a-InGaZnO4, O atom (bonded to 2 Ga and 1 Zn; to 2 Ga and 2 Zn without the defect; 2.68 Å from the defect) at an O vacancy (charge +2; the missing O was bonded to 1 In and 2 Ga; nearest metals Ga at 1.9 Å, Ga at 2.2 Å, In at 2.3 Å, Zn at 2.8 Å and Zn at 2.9 Å); HSE06 on r²SCAN geometries (remark: such values missed their lab check; a learned potential made the glass); quadrupole coupling C_Q of ¹⁷O: 5.41 MHz